- α-cristobalite SiO2(101) with 4.9 single silanols per nm², reaction O-Hf(MeCp)2(OMe)* + H2O → O-Hf(MeCp)2(OH)* + MeOH (co-reactant's ligand exchange; following O-H* + Hf(MeCp)2Me(OMe) → O-Hf(MeCp)2(OMe)* + CH4; the grafted Hf is bonded to one O of the surface), 1.63 nm² cell: transition-state theory on RPBE//r2SCAN+rVV10 (remark: r2SCAN+rVV10 missed its lab check on barriers; a higher saddle may lie on the way) log10 of the rate of crossing the barrier in s⁻¹ (from the gas at 1 Torr, per free site, 100 °C) -16.1, log10 of the rate of crossing the barrier in s⁻¹ (from the gas at 1 Torr, per free site, 200 °C) -12.4, log10 of the rate of crossing the barrier in s⁻¹ (from the gas at 1 Torr, per free site, 300 °C) -10.1, log10 of the rate of crossing the barrier in s⁻¹ (from the gas at 1 Torr, per free site, 400 °C) -8.4, log10 of the rate constant of crossing the barrier in s⁻¹ (from the adsorbed state, 100 °C) -9.1, log10 of the rate constant of crossing the barrier in s⁻¹ (from the adsorbed state, 200 °C) -4.7
- H-terminated Si(001)-(2×1) under −1.5% biaxial strain, reaction PH3(g) + H* → PH2* + H2(g) (exchange with a surface group; the two bonds swap partners) at a surface Si atom, 2.29 nm² cell: transition-state theory on rev-vdW-DF2//r2SCAN+rVV10 (remark: not checked against measurements) log10 of the rate of crossing the barrier in s⁻¹ (from the gas at 1 Torr, per free site, 400 °C) -10.9, log10 of the rate of crossing the barrier in s⁻¹ (from the gas at 1 Torr, per free site, 600 °C) -7.7, log10 of the rate of crossing the barrier in s⁻¹ (from the gas at 1 Torr, per free site, 800 °C) -5.6, log10 of the rate of crossing the barrier in s⁻¹ (from the gas at 1 Torr, per free site, 1000 °C) -4.2
- adsorbate-free Ge-terminated Si(001) surface with 2×1 periodicity, reaction PH3(g) → PH2* + H* (dissociative adsorption) at the two atoms of one dimer (bare Ge and bare Ge), 2.36 nm² cell: transition-state theory on rev-vdW-DF2//r2SCAN+rVV10 (remark: r2SCAN+rVV10 missed its lab check on barriers) log10 of the rate of crossing the barrier in s⁻¹ (from the gas at 1 Torr, per free site, 400 °C) 1.9, log10 of the rate of crossing the barrier in s⁻¹ (from the gas at 1 Torr, per free site, 600 °C) 2.0, log10 of the rate of crossing the barrier in s⁻¹ (from the gas at 1 Torr, per free site, 800 °C) 2.2, log10 of the rate of crossing the barrier in s⁻¹ (from the gas at 1 Torr, per free site, 1000 °C) 2.3, log10 of the rate constant of crossing the barrier in s⁻¹ (from the adsorbed state, 400 °C) 6.2, log10 of the rate constant of crossing the barrier in s⁻¹ (from the adsorbed state, 600 °C) 7.6
- pristine monoclinic ZrO2(-111), etch step CCl4(g) → CCl3 (near the surface, with no covalent bond to it) + Cl (on 1 Zr), where the CCl3 is held as a cation (CCl4 breaking its C-Cl bond), 1.33 nm² cell: transition-state theory on HSE06-D3(BJ)//r2SCAN+rVV10 (remark: not checked against measurements) log10 of the rate of crossing the barrier in s⁻¹ (from the gas at 1 Torr, per free site, 250 °C) -3.0, log10 of the rate of crossing the barrier in s⁻¹ (from the gas at 1 Torr, per free site, 600 °C) -1.0, log10 of the rate constant of crossing the barrier in s⁻¹ (from the adsorbed state, 25 °C) -9.2, log10 of the rate constant of crossing the barrier in s⁻¹ (from the adsorbed state, 250 °C) 0.3, log10 of the rate constant of crossing the barrier in s⁻¹ (from the adsorbed state, 600 °C) 5.3
- (2×1) structure of the clean Si0.25Ge0.75(001) surface, reaction SiH2Cl2(g) → SiHCl2* + H* (dissociative adsorption) at the two atoms of one dimer (bare Si and bare Si), 2.51 nm² cell: transition-state theory on HSE06-D3(BJ)//r2SCAN+rVV10 (remark: r2SCAN+rVV10 missed its lab check on barriers; one random arrangement of the alloy) log10 of the rate of crossing the barrier in s⁻¹ (from the gas at 1 Torr, per free site, 300 °C) 3.8, log10 of the rate of crossing the barrier in s⁻¹ (from the gas at 1 Torr, per free site, 400 °C) 3.4, log10 of the rate of crossing the barrier in s⁻¹ (from the gas at 1 Torr, per free site, 500 °C) 3.2, log10 of the rate constant of crossing the barrier in s⁻¹ (from the adsorbed state, 300 °C) 10.1, log10 of the rate constant of crossing the barrier in s⁻¹ (from the adsorbed state, 400 °C) 10.4, log10 of the rate constant of crossing the barrier in s⁻¹ (from the adsorbed state, 500 °C) 10.6
- Ge(100)-(2×1), with one H on each dimer atom, etch step (*Ge)2(*GeH)GeH + NH3(g) → (*Ge)(*GeH)GeH(NH2) + *GeH (NH3 breaking the Ge-Ge back bond), 1.28 nm² cell: transition-state theory on HSE06-D3(BJ)//r2SCAN+rVV10 (remark: r2SCAN+rVV10 missed its lab check on barriers) log10 of the rate of crossing the barrier in s⁻¹ (from the gas at 1 Torr, per free site, 25 °C) -21.9, log10 of the rate of crossing the barrier in s⁻¹ (from the gas at 1 Torr, per free site, 250 °C) -11.5, log10 of the rate of crossing the barrier in s⁻¹ (from the gas at 1 Torr, per free site, 600 °C) -5.8, log10 of the rate constant of crossing the barrier in s⁻¹ (from the adsorbed state, 25 °C) -17.1, log10 of the rate constant of crossing the barrier in s⁻¹ (from the adsorbed state, 250 °C) -5.1, log10 of the rate constant of crossing the barrier in s⁻¹ (from the adsorbed state, 600 °C) 1.3
- otherwise H-covered 4H-SiC(000-1), reaction SiH2Cl2(g) → SiHCl2* + H* (dissociative adsorption) at two neighbouring top atoms (bare C and bare C), 0.98 nm² cell: transition-state theory on rev-vdW-DF2//r2SCAN+rVV10 (remark: r2SCAN+rVV10 missed its lab check on barriers; a spin crossing wasn't calculated; its electronic state is in doubt) log10 of the rate of crossing the barrier in s⁻¹ (from the gas at 1 Torr, per free site, 1100 °C) 3.8, log10 of the rate of crossing the barrier in s⁻¹ (from the gas at 1 Torr, per free site, 1350 °C) 3.7, log10 of the rate of crossing the barrier in s⁻¹ (from the gas at 1 Torr, per free site, 1600 °C) 3.7
- (0001) surface of β-Si3N4 terminated by NH2 (6.0 nm⁻²) and NH (6.0 nm⁻²), etch step (*N)2(*NH)SiCl + HF(g) → (*N)2(*NH)SiF + HCl(g) (HF replacing Cl), 1.50 nm² cell: transition-state theory on r2SCAN+rVV10 (remark: this method missed its lab check on barriers) log10 of the rate of crossing the barrier in s⁻¹ (from the gas at 1 Torr, per free site, 25 °C) -12.5, log10 of the rate of crossing the barrier in s⁻¹ (from the gas at 1 Torr, per free site, 250 °C) -5.7, log10 of the rate of crossing the barrier in s⁻¹ (from the gas at 1 Torr, per free site, 600 °C) -2.0, log10 of the rate constant of crossing the barrier in s⁻¹ (from the adsorbed state, 25 °C) -11.1, log10 of the rate constant of crossing the barrier in s⁻¹ (from the adsorbed state, 250 °C) -0.8, log10 of the rate constant of crossing the barrier in s⁻¹ (from the adsorbed state, 600 °C) 4.6